Calculations on BaCuScS₃ (No. 63) with a photodiode's simulation (drift-diffusion, with HSE06's gap and AMSET on r2SCAN's bands) (remark: for evenly absorbed light, since the calculation absorbs none) yield a photodetector bandwidth of 5.90 GHz and a J_sat of 2446.9 A/cm². With Boltzmann equation in r2SCAN+U, with Ca's mass set to 20, we obtain for CaV₂O₅ (No. 59) (temperature: 300, mass of: Ca, mass: 20.0) an average phonon linewidth-to-frequency ratio at 300 K from the r2SCAN+U Boltzmann transport equation with the mass of one element modified of 1.63 %, a relative coherence contribution to the lattice thermal conductivity at 300 K (BTE, r2SCAN+U, mass of one element modified) of 4.47 %, a τ_4ph⁻¹/τ_tot⁻¹ of heat-carrying modes (300 K, BTE, r²SCAN+U, modified mass for one element) of 6.9 % and a phonon MFP at 50% κ_L accumulation at 300 K from the r2SCAN+U BTE with the atomic mass of one element modified of 17.2 nm. With OFR2, we obtain for Ag₃Sb (No. 59) a computed band gap E_g of 0.00 eV. Experiment gives Ag3Sb (phase not stated) a band gap of 0 eV (metallic, no gap). Calculations on AgInSnS₄ (No. 74) with r2SCAN yield a net magnetic moment μ of 0.00 μ_B/atom. With r2SCAN+rVV10, we obtain for Bi2InS4 (R-3m) a shear modulus G of 14 GPa and an elastic modulus (E) of 36 GPa. Calculations on BaAs₂ (No. 7) with Boltzmann equation in r2SCAN+rVV10 yield a proportion of κ_L due to wave-like phonon tunnelling at 300 K (Boltzmann equation, r2SCAN) of 24.85 %, a κ_ph anisotropy ratio (max/min, 300 K, r2SCAN-BTE) of 1.45, a κ_lat along the lowest-conductivity axis (T = 300 K, BTE, r²SCAN) of 0.51 W/(m·K), a mean ratio of phonon line width to phonon frequency at 300 K (DFT-BTE, r2SCAN) of 3.71 % and an average lattice thermal conductivity at 300 K (r2SCAN+rVV10) of 0.60 W/(m·K). With HSE06, we obtain for LiSi2N3 (Cmc21) a V/N of 9.7 Å3/atom. With r2SCAN's bands fitted to HSE06's (with spin-orbit coupling), we obtain for Y2O2(O2) (C2/m) a HSE06 band gap of the underlying bands, including spin–orbit coupling of 5.73 eV.